{"formula": "single PtSe2 sheet placed on a single polar sheet of CuBiP2S6", "case": "cells: √3×√3 on 1×1, rotation: 30°, strained to fit: polar layer, its dipole: toward PtSe2, its contact side: with Cu", "xc": "rev-vdW-DF2", "remark": "not checked against measurements", "E_CBM(PtSe2) − E_vac(below the polar layer) [eV]": -4.855}